At the r2SCAN+rVV10 level, a surface Al atom (bonded to 5 O; 2.0 Å below the adsorbate-free surface's top heavy atom) beside reacted Ta(NMe2)5 (turned into C10H31N5Ta (with H from the slab, on O)) on amorphous Al2O3 with 7.2 OH per nm² (coverage 0.45 per nm²) (remark: one small patch, and a learned potential made the glass; the surface is metastable, as it has a lower form; other products may be lower) shows a shortest bond length Al-O of 1.77 Å and a longest bond length Al-O of 2.04 Å.